P on Si's site with added H near the interface of HfO2/SiO2 on Si0.75Ge0.25(001) strained to Si, 3.1 Å into the Si0.75Ge0.25 from interface 1, the upper (001) face of Si0.75Ge0.25 against SiO2 | TASK (remark: one site in one model; shallow levels aren't counted; the passivant doesn't stay bonded at the defect) | charge state stable throughout the band gap of Si0.75Ge0.25: 0.00 e
Si dangling bond (backed by three O) with added H near the interface of nitrided SiO2 on Si0.75Ge0.25(110) strained to Si, 6.1 Å into the amorphous SiO2 from interface 1 | HISS (remark: one site in one model; shallow levels aren't counted; a lower structure may be missing) | charge state stable throughout the band gap of Si0.75Ge0.25: 0.00 e